Calculated properties

compound & symmetry & system & functional & remark & result & measured \\
\hline
Bi3SbTe6 & P21/m & - & DFT (r2SCAN) & - & E$_{f}$ -0.20 eV/atom & - \\
ZrGeSb & #129 & - & r2SCAN+rVV10 & - & mass density 7.54 g/cm3; energy above the lowest-energy combination of other phases 2 meV per atom; cohesive energy 4.96 eV/atom; DOS at E$_{F}$ 0.31 per eV per atom & - \\
A-type Pr2O3 & P-3m1 & - & HSE06 with spin-orbit coupling where it matters, over all directions & without spin-orbit coupling & electron effective mass 0.82 m0 & - \\
MnCoAl2 & P4/mmm & (102) surface & DFT (r2SCAN) & on (102), next to Al and Mn & energy barrier for N$_{2}$ dissociation from the molecularly adsorbed state (r²SCAN) 1.16 eV; E$_{a}$(N$_{2}$(g) dissociative adsorption, r2SCAN) 0.87 eV; r²SCAN co-adsorption energy of adjacent N$_{2}$ fragments -1.27 eV; transition-state energy E$_{TS}$ for dissociative adsorption of N$_{2}$ (r²SCAN) 0.869 eV & - \\
ThRu3B2 & P6/mmm & (21-31) surface & DFT (r2SCAN) & - & E$_{surf}$ 2.16 J/m^2 & - \\
ZnAlAsS & Pmn21 & - & DFT (r2SCAN) & - & bulk elastic modulus 74 GPa & - \\
C40 niobium disilicide(11-22) slab & #180 & - & DFT (r2SCAN) & - & work function Φ 4.49 eV & NbSi2 (P6222): work function 4.19 eV (298 K) \\
Ni3ZnC & Pm-3m & (211) surface, no spin & DFT (r2SCAN) & - & E$_{surf}$ 2.05 J/m^2 & - \\
Sc$_{2}$TeSe$_{2}$ & #71 & - & hybrid DFT (HSE06) & - & calculated direct band gap 2.07 eV; bandgap calculated with spin–orbit coupling (SOC) 1.20 eV & - \\
Ba$_{3}$MgSi$_{2}$O$_{8}$(1 1 -2) slab & #15 & - & DFT (r2SCAN) & - & E$_{surf}$ 0.92 J/m^2 & - \\
Ca$_{2}$Pd$_{3}$Ge & #166 & - & DFT (r2SCAN) & - & bulk elastic modulus 99 GPa & - \\
IrSi64 & R-3m & - & DFT (r2SCAN) & - & calculated bandgap 0.00 eV & - \\